Computed values

crystal	space group	system	functional	result	experiment
rhombohedral Pb₆SnSe₇	R3̄	-	HSE03	computed lowest direct bandgap 0.340 eV	-
SnGeSSe	-	sheet, +4% biaxial strain in its plane	PET-OMAD-S (machine-learned potential)	strain-induced change in total energy 19.27 meV per atom; average in-plane stress σ2D (+ tensile, − compressive) 1.582 N/m	-
HfTiO4	P-4m2	-	PBE	computed bandgap energy 2.41 eV	HfTiO4 (orthorhombic, Pbcn): optical gap = 3.42 eV (film, annealed, indirect allowed transition, XPS Hf:Ti 0.38:0.62, optical absorption)
CdAs2O6	P-31m	+1% biaxial strain in the (0001) plane	PBEsol	strain along the (0001) plane normal -0.882 %	-